Computed values

| Formula | Space group | System | Functional | Remark | Result | expt. |
|---|---|---|---|---|---|---|
| α-ZrSi | - | - | rSCAN | - | density of states within about 0.2 eV of the Fermi energy 0.240 states/eV per atom | - |
| ordered W$_{0.5}$Mo$_{0.5}$Te$_2$ | - | 2D form | PBEsol | without LO-TO splitting | maximum zone-center phonon frequency (no LO-TO splitting) 288 cm-1 | - |
| Pb$_4$SSe$_2$Te | Pm, No. 6 | - | rev-vdW-DF2 | - | theoretical minimum direct energy gap 0.424 eV | - |
| CuSn2ZnO4 | P4mm | at 6 GPa | r2SCAN | - | density of states within about 0.2 eV of the Fermi energy 0.199 states/eV per atom | - |
| HfZrSe4 | - | sheet | HSE06@PBE | - | theoretical electronic band gap 1.18 eV | - |
| Al$_2$NbTi | R-3m, No. 166 | - | PET-OMat-S (machine-learned potential) | - | lowest Γ-point phonon frequency excluding acoustic modes (imaginary reported as negative) 59.67 cm-1 | - |
| VNbO$_4$ | P-6m2, No. 187 | - | LDA | - | ΔH$_f$ -2.40 eV per atom | - |
| Sr2ZrIrO6 | P4/mmm, no. 123 | - | SCAN | - | spin polarization P close to the Fermi level -60.60 % | - |
| hexagonal La$_2$O$_3$ | P-3m1, No. 164 | - | AM05 | doubtful: it includes the strain energy of another functional's geometry | ΔH$_f$ -3.36 eV per atom | formation enthalpy -1793.7 kJ/mol (A-type, 298 K) |
| La$_3$Si$_2$ | P4/mbm, No. 127 | -2.4% biaxial strain parallel to (001) | LDA | - | density of states within about 0.2 eV of the Fermi energy 1.089 states/eV per atom; ΔE vs. the undeformed cell 12.03 meV atom⁻¹; mean in-plane normal stress in the tension-positive convention -3.187 GPa | - |
| Ti$_2$ZrSr$_3$O$_9$ | P-3m1, No. 164 | - | HSE06 | - | theoretical electronic band gap 3.73 eV | - |
| Mo2S3Se | - | sheet | vdW-DF-cx | - | electron effective mass m* 0.54 m_0 | - |
| Si$_2$C$_3$ | I-4m2, No. 119 | +2.4% strain along the [001] axis, no transverse cell relaxation | HSE06 | - | theoretical minimum direct energy gap 2.656 eV | - |
| GaSb | - | 2D form | PBE+D3 | doubtful | workfunction 5.04 eV | - |
| ZrVS$_4$ | P2/m, No. 10 | - | HSEsol | - | net spin moment 0.17 Bohr magnetons per atom | - |
| MnHfO3 | R-3 | - | PBE+U | - | largest on-site spin moment 4.596 μB | - |